Simulation summary

tetragonal CoPd2Al3 (110) surface (P4/mmm, #123), 4.1 Å thick by r²SCAN => density of states N(E) averaged over approximately E_F ± 0.2 eV 0.331 states/eV per atom, spin polarization near the Fermi level 4.82 %, maximum local spin moment 1.419 μ_B
monoclinic ZrTi4Ir (100) surface (C2/m, #12), 4.0 Å thick by HSE06 => density of states N(E) averaged over approximately E_F ± 0.2 eV 1.077 states/eV per atom
tetragonal Y2PtIn (P4/mmm, #123) by GGA-PBEsol => density of states N(E) averaged over approximately E_F ± 0.2 eV 0.651 states/eV per atom, average band velocity magnitude at E_F 4.580 10⁵ m/s, VRH shear modulus G 31.48 GPa, Young's modulus (Voigt–Reuss–Hill average) 83.77 GPa, elastic stiffness constant C11 124.9 GPa, elastic stiffness constant C12 60.44 GPa
TiAl3, (111) film, about 11 Å thick, with Pt for the outermost Al by HSE06 => density of states N(E) averaged over approximately E_F ± 0.2 eV 0.482 states/eV per atom
TiRuCoAl (F-43m), (110) surface, 6.3 Å film by r2SCAN+rVV10 (remark: doubtful: the k-mesh, or the interpolation on it, may be too coarse) => density of states N(E) averaged over approximately E_F ± 0.2 eV 0.732 states/eV per atom
orthorhombic LaCo2AsN (100) surface (Cmcm, #63), 5.6 Å thick by WC => density of states N(E) averaged over approximately E_F ± 0.2 eV 0.991 states/eV per atom, spin polarization near the Fermi level -4.60 %, maximum local spin moment 0.414 μ_B
Ag9Cu (P4/m), (101) surface, 6.8 Å film by rev-vdW-DF2 (remark: doubtful: the k-mesh, or the interpolation on it, may be too coarse) => density of states N(E) averaged over approximately E_F ± 0.2 eV 0.268 states/eV per atom
monoclinic TaPd3 (001) surface (P2_1/m, #11), 9.0 Å thick by r2SCAN+SOC => density of states N(E) averaged over approximately E_F ± 0.2 eV 0.674 states/eV per atom
tetragonal NbZnGa (100) surface (P4/nmm, #129), 9.2 Å thick by v2-sregTM => density of states N(E) averaged over approximately E_F ± 0.2 eV 0.582 states/eV per atom
rhombohedral Ca3La2 (11-20) surface (R-3m, #166), 5.6 Å thick by BEEF-vdW => density of states N(E) averaged over approximately E_F ± 0.2 eV 1.669 states/eV per atom
cubic W3Cr (Fm-3m, #225) by SCAN+rVV10 => density of states N(E) averaged over approximately E_F ± 0.2 eV 0.413 states/eV per atom, average band velocity magnitude at E_F 4.413 10⁵ m/s
PtCu6 (I4/mmm), (101) surface, 8.0 Å film by GGA-PBEsol => density of states N(E) averaged over approximately E_F ± 0.2 eV 0.414 states/eV per atom
Ag4Zn5, (100)-oriented film, film thickness ~8 Å, {110}-oriented with respect to the parent cubic axes, Mg in place of the outermost Ag by GGA-PBEsol (remark: doubtful) => density of states N(E) averaged over approximately E_F ± 0.2 eV 0.334 states/eV per atom
cubic Cu2P (111) surface (Fm-3m, #225), 6.2 Å thick by LDA => density of states N(E) averaged over approximately E_F ± 0.2 eV 0.827 states/eV per atom
tetragonal FePtNi2 (I-4m2, #119) by HSE06 => density of states N(E) averaged over approximately E_F ± 0.2 eV 0.285 states/eV per atom, spin polarization near the Fermi level -35.33 %, maximum local spin moment 3.545 μ_B
trigonal Mg2Pd4In3 (11-20) surface (P-3m1, #164), 9.1 Å thick by vdW-DF2 => density of states N(E) averaged over approximately E_F ± 0.2 eV 0.409 states/eV per atom